Relaxed structures from a DFT study of Al on Si's site near the interface of SiO2 on Si(001) (model 3)

They can include metastable forms and reference structures, such as a clean host or a free molecule. Learned potentials proposed many of the starting structures, and made any amorphous part.

A periodic cell (AlH12O138Si265, charge -1), relaxed in HSE06:
416
Lattice="10.8886 10.8886 0 -10.8886 10.8886 0 0.5359 0.1607 30.0152" pbc="T T T"
O -8.104 8.156 0.218
O 2.808 8.196 0.18
O -2.565 2.71 0.273
O -2.542 13.641 0.331
Si 1.65 7.106 0.63
Si -6.974 9.305 0.605
Si 3.933 9.311 0.649
Si -6.474 15.018 0.631
Si 4.4 15.006 0.641
Si 1.636 17.966 0.644
Si -9.57 12.163 0.738
Si 1.286 12.175 0.745
Si -1.445 3.778 0.848
Si -3.436 7.384 0.806
Si -1.752 9.119 0.78
Si -3.625 12.477 0.784
Si 7.25 12.457 0.784
Si -3.417 18.27 0.804
Si -1.728 20.001 0.763
Si -1.422 14.685 0.894
Si 2.83 5.421 1.862
Si 2.825 16.296 1.881
Si -2.559 5.52 1.992
Si -5.323 8.22 1.953
Si 0.084 8.216 1.995
Si 5.585 8.207 1.962
Si -8.052 10.897 1.998
Si 2.826 10.915 1.996
Si -2.552 16.421 2.02
Si 0.086 19.096 2.007
Si -2.59 10.867 2.127
Si 8.306 10.851 2.109
Si -5.21 13.672 2.066
Si 5.675 13.662 2.065
Si 0.062 2.616 2.179
Si 0.066 13.506 2.223
Si 1.497 4.09 3.328
Si -6.659 6.768 3.277
Si 4.224 6.766 3.278
Si -6.659 12.28 3.33
Si 4.23 12.276 3.339
Si -3.907 4.166 3.41
Si -1.17 6.79 3.396
Si -9.431 9.569 3.372
Si -4.048 9.569 3.415
Si 1.455 9.566 3.371
Si 6.847 9.57 3.418
Si 1.507 14.973 3.354
Si -3.915 15.059 3.418
Si -1.172 17.691 3.417
Si -1.249 12.153 3.549
Si 9.64 12.164 3.524
Si 0.171 5.432 4.746
Si -5.329 5.472 4.735
Si -8.033 8.151 4.653
Si -2.611 8.172 4.698
Si 2.858 8.155 4.653
Si -8.028 13.626 4.699
Si 2.868 13.624 4.719
Si -5.328 16.367 4.742
Si -2.61 19.066 4.715
Si -2.594 2.74 4.765
Si 0.152 10.849 4.841
Si -5.355 10.937 4.769
Si 5.537 10.934 4.773
Si -2.596 13.632 4.771
Si 0.173 16.323 4.758
Si 0.142 21.738 4.829
Si -1.203 4.077 6.102
Si -3.956 6.825 6.088
Si 1.525 6.812 6.074
Si -6.71 9.524 6.064
Si -1.257 9.493 6.119
Si 4.18 9.522 6.069
Si -9.384 12.268 6.095
Si -3.973 12.283 6.115
Si 1.511 12.264 6.109
Si 6.92 12.284 6.116
Si -6.679 14.986 6.081
Si -1.205 14.966 6.107
Si 4.22 14.985 6.09
Si -3.961 17.719 6.097
Si 1.528 17.704 6.081
Si -1.258 20.393 6.126
Si -2.587 5.442 7.43
Si 0.133 8.142 7.44
Si -5.328 8.19 7.439
Si 5.559 8.192 7.448
Si -8.049 10.886 7.442
Si -2.588 16.334 7.434
Si 0.133 19.035 7.442
Si 0.14 2.717 7.47
Si 2.865 5.458 7.455
Si -2.602 10.9 7.455
Si 2.846 10.884 7.452
Si 8.285 10.903 7.463
Si -5.325 13.639 7.457
Si 0.141 13.607 7.473
Si 5.57 13.637 7.464
Si 2.868 16.346 7.459
Si 1.506 4.083 8.807
Si -1.219 6.783 8.793
Si 4.22 6.822 8.824
Si 1.473 9.522 8.798
Si -3.977 9.551 8.807
Si 6.911 9.554 8.815
Si -1.236 12.249 8.828
Si -6.688 12.263 8.78
Si 4.206 12.262 8.787
Si 9.653 12.253 8.832
Si -3.944 14.984 8.807
Si 1.508 14.971 8.81
Si 6.95 14.984 8.812
Si -1.22 17.675 8.794
Si 4.224 17.712 8.823
Si 1.473 20.415 8.797
Si -2.601 8.152 10.114
Si -2.6 19.042 10.118
Si 0.138 5.425 10.157
Si 2.837 8.184 10.175
Si -5.343 10.934 10.152
Si 0.128 10.875 10.172
Si 5.547 10.934 10.161
Si -8.017 13.615 10.165
Si -2.602 13.621 10.188
Si 2.873 13.615 10.167
Si 8.289 13.622 10.194
Si -5.291 16.344 10.17
Si 0.137 16.316 10.156
Si 5.599 16.345 10.17
Si 2.838 19.075 10.172
Si 0.128 21.764 10.174
Si -1.214 4.09 11.539
Si -3.926 6.814 11.523
Si 1.499 6.772 11.516
Si -1.264 9.494 11.483
Si 9.625 9.495 11.486
Si -6.703 9.59 11.512
Si 4.185 9.587 11.515
Si -9.372 12.241 11.506
Si 1.516 12.239 11.506
Si -4.014 12.289 11.54
Si 6.878 12.289 11.546
Si -6.643 14.976 11.525
Si -1.217 14.977 11.535
Si 4.247 14.977 11.526
Si -3.927 17.702 11.524
Si 1.5 17.663 11.513
Si 0.168 2.706 12.846
Si 0.069 8.09 12.825
Si -5.316 8.221 12.8
Si 5.573 8.218 12.803
Si -2.675 10.84 12.796
Si 8.217 10.841 12.803
Si 0.166 13.593 12.842
Si 0.072 18.98 12.826
Si 2.91 5.446 12.883
Si -2.571 5.453 12.91
Si -8.041 10.925 12.937
Si 2.846 10.922 12.937
Si -2.57 16.34 12.909
Si 2.907 16.336 12.881
Si -5.33 13.665 12.98
Si 5.559 13.664 12.981
Si -1.288 12.199 14.049
Si 1.433 9.437 14.119
Si 9.603 12.202 14.056
Si 1.434 20.33 14.12
Si 1.561 4.048 14.209
Si 4.278 6.887 14.192
Si -4.008 9.523 14.234
Si 6.882 9.52 14.235
Si 1.556 14.937 14.207
Si 4.274 17.779 14.187
Si -1.233 6.792 14.315
Si -3.923 15.049 14.33
Si 6.964 15.049 14.33
Si -1.23 17.678 14.313
Si -6.694 12.298 14.368
Si 4.194 12.295 14.365
Si -0.008 10.752 15.374
Si 10.883 10.754 15.378
Si 2.817 8.173 15.51
Si -2.508 13.56 15.506
Si 8.377 13.562 15.51
Si 2.817 19.065 15.51
Si 0.214 5.388 15.561
Si -5.132 5.763 15.635
Si 5.763 5.761 15.643
Si -2.645 8.188 15.627
Si 8.248 8.184 15.625
Si 0.213 16.274 15.566
Si 3.036 2.972 15.746
Si -5.308 10.9 15.655
Si 5.579 10.896 15.654
Si 3.032 13.857 15.739
O 1.054 0.875 16.113
O 1.055 11.77 16.092
Si -0.781 3.651 16.751
Si -0.78 14.533 16.756
Si 4.205 15.517 16.84
Si 4.211 4.63 16.853
Si 1.783 6.558 16.865
Si -6.878 9.633 16.876
Si 4.011 9.626 16.876
Si -1.5 9.754 16.88
Si 9.39 9.751 16.876
Si -3.626 12.041 16.895
Si 7.26 12.036 16.895
Si 1.784 17.45 16.866
Si 0.815 2.018 17.234
O 2.33 2.611 17.236
Si -3.992 7.128 17.242
Si 6.912 7.125 17.249
Si 0.818 12.897 17.229
O 2.331 13.494 17.231
O 3.004 5.608 17.403
O -2.547 10.91 17.404
O 8.342 10.907 17.403
O 3.002 16.494 17.399
H -7.791 10.569 17.587
H 3.102 10.561 17.595
H -1.186 4.045 18.111
O -5.882 14.899 18.128
H -1.195 14.924 18.114
O 5.001 14.887 18.109
O 1.05 7.2 18.167
O -0.91 8.986 18.201
O -4.147 12.895 18.182
O 6.732 12.878 18.187
O 1.059 18.095 18.171
O -0.907 19.874 18.199
Si -5.52 8.535 18.383
Si 5.386 8.537 18.374
O 0.312 12.118 18.55
O 0.297 1.266 18.566
O -3.348 4.437 18.86
O -1.348 6.436 18.928
Si -0.287 7.671 18.926
Si -4.589 14.29 18.866
Si 6.292 14.282 18.853
O -3.345 15.339 18.89
O -1.335 17.324 18.932
Si -0.281 18.564 18.926
Si -2.918 5.999 19.098
Si -2.905 16.898 19.127
O -4.902 9.803 19.241
O 5.994 9.818 19.224
O -6.144 7.517 19.516
O 4.792 7.516 19.521
Si 0.028 12.11 20.136
Si 0.024 1.251 20.152
O 0.151 8.118 20.413
O -5.051 13.989 20.365
O 5.818 13.999 20.353
O 0.146 19.019 20.415
O -1.56 12.034 20.486
O 9.325 12.081 20.516
O 0.667 2.6 20.727
O -3.194 6.268 20.684
Si -5.226 10.376 20.729
Si 5.65 10.402 20.701
O -10.204 10.771 20.728
O 0.703 10.756 20.731
O 4.651 11.667 20.717
O 0.653 13.475 20.698
O -3.149 17.175 20.72
O -6.208 11.654 20.763
O -7.629 13.814 21.01
O 3.238 13.837 20.998
Si -6.334 7.648 21.126
Si 4.591 7.664 21.128
Si -6.163 13.205 21.228
Si 4.698 13.212 21.204
O 7.029 10.905 21.349
Si 0.053 9.415 21.375
O -3.836 10.856 21.367
O 1.574 15.836 21.427
Si 0.028 20.322 21.366
O 1.627 4.941 21.465
O 3.079 7.226 21.47
O -5.966 9.176 21.535
O 4.922 9.205 21.52
O 3.033 18.128 21.479
Si 1.807 3.321 21.606
O -1.523 9.687 21.633
O 9.335 9.703 21.6
Si -2.28 11.115 21.625
Si 8.587 11.136 21.619
Si 1.774 14.218 21.581
O -5.375 6.653 21.947
O 5.567 6.71 21.976
Si -3.891 6.055 22.136
Si -3.848 16.983 22.178
Si 2.316 16.955 22.331
Si 2.398 6.054 22.35
O -3.95 4.5 22.595
O -3.915 15.431 22.641
O 5.192 13.363 22.737
O 0.805 9.13 22.763
O -5.667 13.392 22.754
O 0.758 20.054 22.768
O -2.103 11.84 23.043
O 1.579 2.782 23.104
O 3.551 5.242 23.135
O 8.748 11.811 23.066
O 1.539 13.683 23.079
O 3.45 16.128 23.13
O -3.15 6.866 23.312
O 1.329 17.6 23.425
O -3.118 17.82 23.356
O 1.456 6.705 23.474
Si 6.173 14.344 23.576
Si -4.675 14.355 23.601
H 1.964 14.107 23.83
H 2.004 3.21 23.852
Si 0.682 8.037 23.945
Si 0.667 18.972 23.96
O -0.837 7.617 24.157
O -0.857 18.659 24.309
O -3.659 13.412 24.413
O 7.191 13.421 24.417
Si -2.788 12.05 24.489
Si 8.091 12.083 24.507
Si -2.278 7.143 24.646
O 5.304 15.189 24.645
Si 3.957 5.096 24.686
O -5.535 15.19 24.686
Si 3.901 15.977 24.664
Si -2.292 18.1 24.721
O -3.676 10.74 24.836
O 7.191 10.796 24.94
O 2.744 4.218 25.316
O 1.277 8.642 25.299
O 2.721 15.072 25.321
O 4.043 17.418 25.346
O 1.39 19.551 25.258
O 4.109 6.548 25.36
O -2.14 5.764 25.504
O -1.575 12.305 25.529
O 9.311 12.344 25.528
O -2.141 16.706 25.541
O -2.888 8.313 25.556
O -5.405 8.748 25.641
O 7.923 8.351 25.665
O 5.417 8.852 25.733
H 2.79 10.595 25.834
Si -3.959 9.499 25.877
Si 6.87 9.553 25.936
H -8.046 10.64 25.869
O 0.742 2.72 26.154
O 0.732 13.571 26.18
Si -6.322 7.651 26.399
Si 4.538 7.675 26.44
Si 2.105 9.443 26.431
Si -8.714 9.461 26.428
Si 2.013 3.603 26.625
Si 2.007 14.448 26.631
Si -0.731 2.24 26.651
Si -0.761 13.108 26.658
O -1.537 3.602 27.023
Si -1.929 5.181 26.999
O -7.613 8.411 27.016
O 3.211 8.395 27.024
O -1.558 14.487 26.996
Si -1.942 16.064 27.016
O -3.872 10.067 27.345
O 6.913 10.183 27.436
O 3.098 13.509 27.361
O -7.825 13.567 27.396
O 5.279 15.027 27.43
O -5.712 15.166 27.425
O -5.506 6.817 27.535
O 1.575 4.842 27.553
O 5.402 6.917 27.588
O 1.094 9.975 27.576
O -5.494 12.464 27.641
O 1.6 15.668 27.595
O 1.112 20.838 27.554
O -0.75 6.041 27.73
O -0.738 16.889 27.75
O -3.308 5.354 27.811
O 5.349 12.326 27.768
O -3.326 16.259 27.814
O -0.522 1.173 27.859
O -0.551 12.072 27.889
Si 4.551 13.705 28.032
Si -6.324 13.75 27.993
Si 6.005 16.327 28.1
Si -4.903 16.383 28.12
Al -4.719 11.116 28.433
Si 6.143 11.117 28.511
Si 0.55 5.548 28.57
Si 0.124 10.773 28.596
Si 11.052 10.767 28.574
Si 0.565 16.404 28.589
O -0.95 9.732 29.222
O 9.951 9.746 29.206
O 1.36 6.727 29.323
O -5.878 10.15 29.307
O 5.102 10.188 29.333
O 1.365 17.599 29.321
H -3.167 7.281 29.391
H -3.156 18.167 29.39
O 7.205 11.822 29.497
O -3.623 11.866 29.534
O 0.019 4.457 29.628
O 4.402 14.008 29.616
O -6.471 14.051 29.594
O 0.05 15.334 29.67
O 5.759 16.236 29.708
O -5.113 16.282 29.733
H 2.428 2.385 29.802
H 2.377 13.28 29.793
O -9.909 11.252 29.874
O 0.951 11.254 29.896
